First-principles data

When the band of the twist of SiH2 bonded to two O (mixed with the symmetric Si-O stretch of O bonded to two Si; motion of the slab's own bonds; one mode per cell) at the reacting site after the step O-H* + O-SiH3* → (O)2SiH2* + H2 (earlier: SiH3(NiPr2) binds at O-H and loses NiPr2 as HNiPr2) on amorphous SiO<sub>2</sub> with a surface OH density of 4.1 nm⁻² (1.5 nm² cell) is calculated with DFT (PBEsol) (remark: not checked against measurements; one small patch, and a learned potential made the glass; the product may have lower forms; less sure, as it couples to atoms that were held; rough, from few k-points), the infrared intensity (per cell, summed over both in-plane directions) is 32 km/mol.
When the band of the bend of H bonded to two Si (one mode per cell) at the reacting site after the step SiH2CH3* → SiH* + CH4(g) (at two bonded surface atoms (Si-SiH2CH3 and Si-H)) on otherwise hydrogen-covered silicon (110) face (1.3 nm² cell) is calculated with r²SCAN+rVV10 (remark: not checked against measurements; this method's intensities are noisy on Si and Ge, and weak ones by twofold or more; the product may have lower forms), the infrared intensity (per cell, field normal to the surface) is 1.9 km/mol.